DFT (PBEsol) predicts that hexagonal HfRuBi [No. 189] (P = 2 GPa) has a lattice constant a of 6.834 Å, a lattice constant c of 4.263 Å, a density of 14.12 g/cm³, a mean distance to the nearest neighbour of 2.750 Å and a mean distance from the Hf site to its 15 nearest neighbours of 3.218 Å.

DFT (PBEsol) predicts that Cd2InAs [P63/mmc] (at 2 GPa) has a lattice constant a of 4.731 Å, a lattice constant c of 9.448 Å, a density of 7.518 g/cm³, a mean distance to the nearest neighbour of 2.884 Å and a mean distance from the Cd site to its 11 nearest neighbours of 3.165 Å.